First-principles data

crystal  system  functional  remark  result
β-Si3N4(0001) with 6.0 NH2 and 6.0 NH per nm²  band of the antisymmetric Si-N stretch of NH bonded to two Si (one mode per cell) at the reacting site after the step N-H* + SiHCl3 → N-SiHCl2* + HCl, 1.5 nm² cell  DFT-PBEsol  the product may have lower forms  mean length of the bonds involved in the stretch 1.698 Å
α-cristobalite SiO2(101) surface with 4.9 single silanol groups per nm²  band of the umbrella of CH3 bonded to In (2 modes per cell) at the reacting site after the step Hf-O-H* + InMe3 → Hf-O-InMe2* + CH4 (earlier: HfCl4 binds at O-H and loses Cl as HCl, then H2O replaces the grafted group's Cl with OH, releasing HCl (three times)), cell area 1.6 nm²  r2SCAN+rVV10  not checked against measurements; the product may have lower forms  out-of-plane IR intensity per cell 0.3 km/mol